First-principles data

Formula & Symmetry & System & Method & Remark & Result \\
\hline
AgGaO2 & I-42d & - & LDA & - & density of electronic states g(E) within roughly 0.4 eV on either side of the Fermi level 0.397 states/eV per atom \\
(11$\bar{2}$0)-oriented intermetallic PtPd$_5$ surface & #187 & 8.2 Å thick film & r2SCAN & - & density of electronic states g(E) within roughly 0.2 eV on either side of the Fermi level 2.199 states/eV per atom \\
(10$\bar{1}$0)-oriented intermetallic Nb$_2$Mn$_3$Al surface & #194 & 12.5 Å thick film & HSE06 & - & calculated E$_g$ 0.00 eV \\
europium vanadium oxide EuVO$_4$ & #88 & (001) face, 8.5 Å thick film & r2SCAN & - & calculated E$_g$ 0.26 eV \\
intermetallic Ca$_6$GaAu$_7$ & #1 & large pair separation & r2SCAN+SOC & - & density of electronic states g(E) within roughly 0.4 eV on either side of the Fermi level 0.461 states/eV per atom \\
MgTa2O6 & P42/mnm & Ru substituting for Ta, 1 in 8 & r2SCAN & - & total spin magnetic moment of the cell 3 Bohr magnetons \\
(010)-oriented MgCdSSe surface & #6 & 6.2 Å thick film & LDA & - & ionisation energy 6.05 eV \\
LiCrBr4 & P2/m & sheet, 3 layers & r2SCAN & - & ionisation energy 6.71 eV \\
B$_4$P$_2$AsSb & #8 & - & PBEsol & - & mean atomic volume 13.5 Å^3/atom \\
(010)-oriented α-Cu$_2$V$_2$O$_7$ surface & - & 10.2 Å thick film & r2SCAN & not the ground state & EA 6.23 eV \\
gamma-TeO$_2$ & - & Ti-on-Te substitution (Ti$_\text{Te}$), 1 out of 8 & HSE06 & - & substitutional energy -5.90 eV \\
(001)-oriented intermetallic Mg$_3$Pd$_3$Ga$_2$ surface & #63 & 6.5 Å thick film & PBEsol & - & vacuum work function 4.35 eV \\
GaAl$_2$P$_2$Sb & #44 & Sn-on-Sb substitution (Sn$_\text{Sb}$), 1 out of 5 & PBEsol & - & substitutional energy 0.97 eV \\
(10$\bar{1}$0)-oriented intermetallic Ti$_3$TaIn$_2$ surface & #164 & 12.1 Å thick film & HISS & doubtful: it includes the strain energy of another functional's geometry & γ$_{surf}$ 2.11 J/m^2 \\
intermetallic Ni$_6$GaAl$_5$ & #65 & - & HISS & - & density of electronic states g(E) within roughly 0.4 eV on either side of the Fermi level 0.284 states/eV per atom \\
calcium nickel silicide CaNi$_4$Si$_2$ & #140 & - & r2SCAN & - & calculated E$_g$ 0.00 eV \\